Simulation summary

BaPt (P6$_{3}$/mmc, hexagonal), platinum-site aluminum, 25% Al-doped | hybrid DFT (HSE06) | computed highest occupied to lowest unoccupied eigenvalue gap 0.000 eV
(110) Al$_{5}$LaY$_{4}$ surface (P4/mmm, tetragonal), film thickness 10.2 Å | HSE03+SOC | computed bandgap 0.00 eV
Pb$_{3}$Se$_{2}$SnTe$_{2}$ (P4mm, tetragonal), neutral antisite tin on the lead sublattice (site 2 of 3), 32-atom cell, μ$_{i}$ = μ$_{i}$(pure element) | hybrid DFT (HSE06) (remark: doubtful: it includes the strain energy of another functional's geometry) | ΔE$_{f}$ 0.46 eV
LaGa6 (P4/nbm), Ge substituting for Ga (5-fold site), 1 in 24 | DFT (LDA) (remark: doubtful: it includes the strain energy of another functional's geometry) | ΔE$_{sub}$ -0.01 eV